First-principles data

## copper (No. 225), palladium impurity atom on the (111) facet, close-packed, square-faceted A steps separated by 12.4 Å terraces on unreconstructed vicinal (557), one Pd for every 7.6 Å of step
r2SCAN+rVV10 on rescaled PBEsol geometries results
remark: this method missed its lab check; the binding is too near zero to tell its sign
energy gain on moving from the preferred terrace site to the preferred step site (positive if more stable at the step): 0.05 eV
change in step formation energy per unit length when Pd moves from a terrace site to a step site: -6 meV/Å
log10 of the step-to-terrace site occupancy ratio (most stable site of each, dilute Boltzmann estimate at 25 °C): 0.8
log10 of the step-to-terrace site occupancy ratio (most stable site of each, dilute Boltzmann estimate at 200 °C): 0.5
log10 of the step-to-terrace site occupancy ratio (most stable site of each, dilute Boltzmann estimate at 400 °C): 0.4

## platinum (No. 225), iron impurity atom on the (111) facet, iron coverage of one atom per 8.3 Å of step, on unreconstructed vicinal (332) with terraces of width 12.8 Å and close-packed B steps exposing triangular microfacets
RPBE on rescaled PBEsol geometries results
remark: the same calculation in r2SCAN+rVV10 missed its lab check
energy gain on moving from the preferred terrace site to the preferred step site (positive if more stable at the step): 0.11 eV
change in step formation energy per unit length when Fe moves from a terrace site to a step site: -13 meV/Å
log10 of the step-to-terrace site occupancy ratio (most stable site of each, dilute Boltzmann estimate at 25 °C): 1.8
log10 of the step-to-terrace site occupancy ratio (most stable site of each, dilute Boltzmann estimate at 200 °C): 1.2
log10 of the step-to-terrace site occupancy ratio (most stable site of each, dilute Boltzmann estimate at 400 °C): 0.8